A Mg atom (bonded to 6 C, and to O and Ir of the surface) of intact adsorbed MgCp2 on O-covered Ir(111) (0.25 ML, fcc sites, 2×2) (surface coverage 0.98 nm⁻²) was studied in RPBE ΔSCF on r2SCAN+rVV10 geometries (remark: not checked against measurements; partly dissociated, with a bond stretched by over 18%), where its core-level Mg 2p3/2 binding-energy shift (relative to Mg bonded to 10 C in gaseous MgCp2, after adding the adsorbate-free surface's work function) equals -0.37 eV.
Within r2SCAN+rVV10, HfCl4 adsorbed on β-Si3N4(0001) with 6.0 F and 6.0 NH per nm² (coverage 0.67 per nm², intact) is found to have a closest bonding distance of adsorbate Hf to surface F of 2.39 Å and a largest Δr(Hf–Cl) upon adsorption of 0.051 Å.
An O atom (bonded to 2 In and 1 Zn; 3.08 Å from the defect) at an O vacancy (charge 0; the missing O was bonded to 3 In; nearest metals In at 1.6 Å, In at 2.0 Å, In at 2.3 Å, In at 3.6 Å and In at 3.6 Å) in amorphous In-Zn-O with In:Zn = 2:1 was studied in DFT-r2SCAN (remark: such values missed their lab check; a learned potential made the glass; it may ionize in a larger cell), where its ¹⁷O quadrupolar coupling constant C_Q equals 4.48 MHz and its η (EFG) equals 0.60.
Within r2SCAN+rVV10, the reaction Hf(NMe2)4 → HfC8H24N4(H)* (in which the surface's O-H bond parts, with what it took from the surface in brackets; Hf(NMe2)4 = tetrakis(dimethylamido)hafnium) at a full inhibitor layer of 1,3-dimethylimidazol-2-ylidene (bound by IMe + H* → C5H9N2*; 0.8 per nm²) on amorphous HfO2 with 6.7 OH per 100 Å² of surface (supercell area of 1.19 nm²) (remark: one patch of a glass that a learned potential made) is found to have a Bader atomic charge of the O atom taking part in the reaction, at the transition state of -1.34 e, a Bader atomic charge of the H atom taking part in the reaction, at the transition state of 0.57 e and a Bader atomic charge of the N atom taking part in the reaction, at the transition state of -1.24 e.
Within ωB97M-V//ωB97X-D3(BJ), gaseous SiMe⁻ (triplet, anion of: methylsilicon) (remark: the singlet is spin-contaminated, so the true gap is probably about twice this) is found to have a singlet energy relative to the triplet (without ZPE) of 0.26 eV.
Within transition-state theory on rev-vdW-DF2//r2SCAN+rVV10, the reaction MoO2Cl2 → MoOCl* + O* + Cl* (in which further bonds part too, opening one of the surface's Si-Si bonds, with one of its O inserted into a bond of the surface) on silicon (100) surface, 2×1 dimer reconstruction, with one chlorine atom on each dimer atom (supercell area 1.18 nm², p_gas = 10 Pa) (remark: this method missed its lab check on sticking probabilities; a lower path may exist; a structure isn't fully relaxed; its electronic state is in doubt; other bonds change too; the saddle may be that of another motion; with estimated vibrations) is found to have a log10 of the surface reaction rate constant relative to the adsorbed state, k in s⁻¹, T = 250 °C of -4.7.
Within r2SCAN+rVV10, B1-phase AlN with Ga occupying 83.3% of cation sites (unstressed, disorder represented by a single Ga40Al8N48 quasirandom cell) is found to have a lattice constant a of 4.183 Å.
polar orthorhombic Hf0.5Zr0.5O2 (space group 29) with a cation-site Ti fraction of 12.5% (no applied stress, one quasirandom Hf14Zr14Ti4O64 supercell, lowest-energy route found for polarity inversion of 32 f.u., path unconstrained) was studied in HSE06 on r2SCAN+rVV10 geometries (remark: the saddle is unconfirmed), where its theoretical band gap E_g (at the transition state) equals 4.9 eV.